DFT results

compound	symmetry	system	method	remark	result
B2 GdCu	-	-	DFT-LDA	doubtful	near-Fermi-level density of states (DOS, window half-width ≈ 0.2 eV) 0.923 states/eV per atom; spin polarization P close to the Fermi level -17.58 %
BaSrHf2O6	P4/mmm	uniaxially strained by -1% along [110]	GGA-PBEsol	-	CBM effective mass 0.45 m_0